First-principles data

[PBEsol+D3(BJ)] Zn3Mg4O7 in R-3m, No. 166, zinc-site indium (InZn) (site 1 of 2), with 16.7% indium (remark: doubtful): total spin moment ms of the cell = 0.152 Bohr magnetons, maximum local spin moment = 0.053 Bohr magnetons
[WC] ordered TlCl0.6Br0.4 in C2/m, No. 12, chlorine-site oxygen (OCl) (6-fold site), with 11.1% oxygen (remark: doubtful: the moment doesn't fit the electron count, so bands are partly filled on this k-mesh): total spin moment ms of the cell = 0.785 Bohr magnetons, maximum local spin moment = 0.464 Bohr magnetons
[r²SCAN] IrCoGa2 in P4/mmm, Cu substituting for Co, 1 in 8 (remark: doubtful): total spin moment ms of the cell = 5.848 Bohr magnetons
[GGA-PBEsol] Sr2OsO6 in P-3, Na substituting for Sr, 1 in 6: total spin moment ms of the cell = 0.999 Bohr magnetons, maximum local spin moment = 0.153 Bohr magnetons
[HISS] BiCo2MgO6 in R3, No. 146, neutral bismuth vacancy (VBi), simulation box of 40 atoms: total spin moment ms of the cell = 1 Bohr magnetons, maximum local spin moment = 0.284 Bohr magnetons
[r2SCAN+rVV10] wurtz-stannite GaCd2AgS4, silver-site platinum (PtAg), 1/4 substitution: total spin moment ms of the cell = 1 Bohr magnetons, maximum local spin moment = 0.501 Bohr magnetons
[r²SCAN] MgNaSb in P4/nmm, No. 129, magnesium-site scandium (ScMg), 1/8 substitution (remark: doubtful: the moment doesn't fit the electron count, so bands are partly filled on this k-mesh): total spin moment ms of the cell = 0.859 Bohr magnetons, maximum local spin moment = 0.314 Bohr magnetons
[r²SCAN] MgNaAsO4 in I-4, No. 82, arsenic-site silicon (SiAs), 1/5 substitution: total spin moment ms of the cell = 1 Bohr magnetons, maximum local spin moment = 0.211 Bohr magnetons
[TM] Ag6SrF8 in R-3, No. 148, neutral silver vacancy (VAg), simulation box of 30 atoms: total spin moment ms of the cell = 1 Bohr magnetons, maximum local spin moment = 0.172 Bohr magnetons
[MS-PBEl] Al2GaIn4N7 in Cm, No. 8, neutral indium vacancy (VIn) (site 4 of 4), simulation box of 28 atoms: total spin moment ms of the cell = 3.001 Bohr magnetons, maximum local spin moment = 0.579 Bohr magnetons
[GGA-PBEsol] Bi2Ca2RbCs in P4mm, No. 99, neutral rubidium vacancy (VRb), simulation box of 24 atoms (remark: doubtful): total spin moment ms of the cell = 0.481 Bohr magnetons, maximum local spin moment = 0.039 Bohr magnetons
[GGA-PBEsol] ZnN6 in C2, C substituting for N (site 6 of 8), 8.33% C: total spin moment ms of the cell = 1 Bohr magnetons, maximum local spin moment = 0.303 Bohr magnetons
[GGA-PBEsol] V2Ca3O8 in C2/m, No. 12, calcium-site potassium (K_Ca) (site 1 of 2), with 8.33% potassium (remark: doubtful): total spin moment ms of the cell = 0.225 Bohr magnetons, maximum local spin moment = 0.022 Bohr magnetons
[r2SCAN+D3(BJ)] ZnCd5S5Te in P3m1, No. 156, cadmium-site thallium (TlCd) (site 3 of 5), 1/20 substitution (remark: doubtful: the moment doesn't fit the electron count, so bands are partly filled on this k-mesh): total spin moment ms of the cell = 0.778 Bohr magnetons, maximum local spin moment = 0.168 Bohr magnetons
[GGA-PBEsol] BeLa3AlS7 in P63, Bi substituting for S (site 1 of 3), 1 in 28: total spin moment ms of the cell = 1 Bohr magnetons, maximum local spin moment = 0.172 Bohr magnetons
[r²SCAN] Hg3Cd4S6Se in P1, No. 1, sulfur-site antimony (SbS) (site 6 of 6), 1/12 substitution (remark: doubtful): total spin moment ms of the cell = 0.330 Bohr magnetons, maximum local spin moment = 0.077 Bohr magnetons
[DFT-LDA] ordered MoS0.5Te1.5 in P3m1, No. 156, neutral tellurium vacancy (VTe) (site 4 of 6), simulation box of 36 atoms: total spin moment ms of the cell = 0.000 Bohr magnetons, maximum local spin moment = 0.000 Bohr magnetons
[vdW-DF2] MgZn5S2Se4 in Cm, neutral Zn vacancy (site 1 of 5), 24-atom cell (remark: doubtful: the moment doesn't fit the electron count, so bands are partly filled on this k-mesh): total spin moment ms of the cell = 0.772 Bohr magnetons, maximum local spin moment = 0.156 Bohr magnetons
[GGA-PBEsol] ordered Hf0.75Zr0.25O2 in C2/m, No. 12, hafnium-site vanadium (site 1 of 2), 1/12 substitution: total spin moment ms of the cell = 1 Bohr magnetons, maximum local spin moment = 0.837 Bohr magnetons
[MS0] WBaO4 in C2/c, No. 15, tungsten-site iridium (IrW), 1/4 substitution: total spin moment ms of the cell = 1 Bohr magnetons, maximum local spin moment = 0.441 Bohr magnetons
[r²SCAN] KRbSb2S4 in C2, No. 5, antimony-site tin (SnSb) (site 2 of 2), 1/8 substitution: total spin moment ms of the cell = 1 Bohr magnetons, maximum local spin moment = 0.177 Bohr magnetons
[r²SCAN] CaSi2O5 in P-1, No. 2, silicon-site vanadium (site 5 of 5), 1/8 substitution: total spin moment ms of the cell = 1 Bohr magnetons, maximum local spin moment = 0.774 Bohr magnetons
[vdW-DF2] AgCu2PS4 in Pmn21, Co substituting for Ag, 1 in 4: total spin moment ms of the cell = 2 Bohr magnetons, maximum local spin moment = 1.659 Bohr magnetons
[r²SCAN] Li2SO4 in Cmcm, No. 63, neutral lithium on the sulfur site (LiS), simulation box of 42 atoms: total spin moment ms of the cell = 5 Bohr magnetons, maximum local spin moment = 1.250 Bohr magnetons
[DFT-LDA] orthorhombic SiS2 in Ibam, No. 72, sulfur-site bromine (BrS), 1/32 substitution (remark: doubtful: it relaxed to a cell whose proportions differ from the given one's by over 8%): total spin moment ms of the cell = 0.823 Bohr magnetons, maximum local spin moment = 0.197 Bohr magnetons
[r2SCAN+rVV10] Bi3SbSe3Te3 in Cm, No. 8, bismuth-site lead (PbBi) (site 2 of 3), 1/9 substitution (remark: doubtful: the moment doesn't fit the electron count, so bands are partly filled on this k-mesh): total spin moment ms of the cell = 0.556 Bohr magnetons, maximum local spin moment = 0.075 Bohr magnetons
[PBEsol+D3(BJ)] InGaN2 in Pm, Zn substituting for Ga (site 2 of 3), 1 in 6 (remark: doubtful): total spin moment ms of the cell = 0.000 Bohr magnetons, maximum local spin moment = 0.000 Bohr magnetons
[DFT-LDA] Ge3N4 in I41/amd, No. 141, germanium-site niobium (NbGe) (4-fold site), 1/12 substitution (remark: doubtful): total spin moment ms of the cell = 0.000 Bohr magnetons, maximum local spin moment = 0.000 Bohr magnetons
[r²SCAN] UO2F2, fluorine-site sulfur (SF) in a sheet, 1/14 substitution: total spin moment ms of the cell = 1 Bohr magnetons, maximum local spin moment = 0.674 Bohr magnetons
[GGA-PBEsol] CdRb2SbH in P21/m, No. 11, cadmium-site indium (InCd), 1/6 substitution (remark: doubtful: it relaxed to a cell whose proportions differ from the given one's by over 8%): total spin moment ms of the cell = 1 Bohr magnetons, maximum local spin moment = 0.053 Bohr magnetons
[PBE0] Ga2In4AsSb5 in P3m1, No. 156, indium-site mercury (HgIn) (site 2 of 4), 1/12 substitution (remark: doubtful): total spin moment ms of the cell = 0.500 Bohr magnetons, maximum local spin moment = 0.081 Bohr magnetons
[r2SCAN-L] delafossite CuInO2 in R-3m, Ca substituting for In, 1 in 7: total spin moment ms of the cell = 1 Bohr magnetons, maximum local spin moment = 0.129 Bohr magnetons